1. Sn5Rh4 (space group Fmmm), neutral point defect Sn_Rh (site 3 of 3), calculated in a cell of 36 atoms: r2SCAN meta-GGA average nearest-neighbor outward relaxation at the defect site 0.101 Å, maximum atomic displacement in the host lattice 0.250 Å